Simulation summary

Calculations on ordered NbAs0.625P0.375 (#1) with PBEsol yield a calculated band gap of 0.00 eV.

Calculations on a two-dimensional structure of VAsO5 (#31) (1 layer) with PBE+D3(BJ) yield a cleavage energy of 0.38 J/m².

Calculations on Fe_Co (site 1 of 4) in RuCo (#156) (25% Fe) with PBEsol yield a lattice constant a of 2.610 Å, a lattice constant c of 16.13 Å, a mean distance from the doped site to its 12 nearest neighbours of 2.554 Å and a change in volume per atom of -0.324 %.

With LDA, we obtain for neutral v_O (next to 1 Si) in ordered HfGe0.5Si0.5O4 (#119) (36-atom cell) a calculated widest gap near the Fermi level of 2.497 eV and a calculated gap between filled and empty levels of 2.497 eV.

With PBEsol, we obtain for the (11-20) surface of MgZnO2 (R-3m) (4.5 Å film) an ionization potential of 4.46 eV.

Calculations on a B2 CoAl(1 1 0) slab (12.1 Å film) with PBE yield a density of states within about 0.2 eV of the Fermi level of 0.545 states/eV per atom.

Calculations on neutral v_S (site 1 of 5) in Cd6S5Se (#156) (36-atom cell, from the pure elements) with WC (remark: doubtful: it includes the strain energy of another functional's geometry) yield a formation energy of 2.75 eV.

With PBE, we obtain for a SiCO4(0 1 0) slab (#9) (3.9 Å film) a surface energy of 0.43 J/m².

With rVV10, we obtain for MoSTe (#8) (remark: doubtful) a mean electron effective mass of 0.76 electron masses.

Calculations on neutral v_Cr in CrMoN2 (#25) (32-atom cell) with WC yield a density of states within about 0.4 eV of the Fermi level of 0.529 states/eV per atom, a spin polarisation near the Fermi level of 3.34 %, a net spin moment of the cell of 1.136 μB and a largest spin moment on one atom of 0.528 μB.

With r2SCAN, we obtain for neutral Si_i in ordered Si0.5Ge0.5 (#8) (36-atom cell, Si-rich) (remark: doubtful: it includes the strain energy of another functional's geometry) a formation energy of 4.01 eV.

With PET-OMat-S (machine-learned potential), we obtain for CoIr3C (#123) (remark: doubtful: the cell and its end members may not have kept one structure) an energy of mixing from Co4C and Ir4C in the Pm-3m structure of -51.33 meV/atom.